First-principles data

crystal & case & functional & remark & ⁷¹Ga quadrupole coupling constant (C_Q) [MHz] \\
\hline
amorphous InGaZnO4 of low density (5.24 g/cm³) & Ga atom (bonded to 4 O; 3.27 Å from the defect) at interstitial H (charge +1; as a hydroxyl; nearest metals Ga at 2.3 Å, Zn at 2.6 Å, Zn at 2.8 Å, Ga at 3.3 Å and In at 3.5 Å) & LAK on r2SCAN geometries & such values missed their lab check; a learned potential made the glass & 14.3 \\